1. Ge(100)-(2×1), with one H on each dimer atom, recoil ejection of Ge from the surface, kick along the outward normal to the Ge atom, which has 4 Ge-Ge bonds to the surface and lies 2.72 Å below the highest atom, 1.28 nm² cell at 0 K, one trajectory after a recoil of 10.96 eV: r²SCAN molecular dynamics attractive force drawing Ge back to the surface after 90.62 fs 1.56 eV/Å, attractive force drawing Ge back to the surface after 108.22 fs 1.50 eV/Å, attractive force drawing Ge back to the surface after 130.22 fs 1.28 eV/Å, attractive force drawing Ge back to the surface after 154.42 fs 0.91 eV/Å, attractive force drawing Ge back to the surface after 185.22 fs 0.72 eV/Å, attractive force drawing Ge back to the surface after 222.62 fs 0.46 eV/Å
2. reaction Si(OH)3-SiH2SiH3 + H2O (Si-Si cleavage, aqueous, Si cluster model), 3 further explicit waters, in pure water, associative path: ωB97M-V/SMD//B3LYP-D4 (remark: this method missed its lab check) largest free energy barrier at 25 °C measured from the reactants or any preceding minimum 90.2 kJ mol⁻¹, log10 of the Eyring rate constant per bond (s⁻¹) in pure water at 25 °C -3.0